| formula | symmetry | system | functional | calculated energy gap [eV] |
|---|---|---|---|---|
| Ge3C5 | Cm | P = 6 GPa | rev-vdW-DF2 | 0.00 |